DFT results

According to DFT (r2SCAN), a (110)-oriented Cu8O7 surface (Cm, #8) (O termination above 2 Cu, O, O, 2 Cu, O, O, 2 Cu and O and, on the other side, O termination above 2 Cu and O) has a γ_avg of 1.11 J/m^2 and a mean direction-averaged surface stress (tensile positive) of 0.2 N/m.